{"compound": "ZnSiN2 (zinc silicon nitride)", "space_group": "#156", "system": "at 5 gigapascals", "method": "PET-OMat-S (machine-learned potential)", "enthalpy relative to the R3m structure [meV/atom]": 7.08}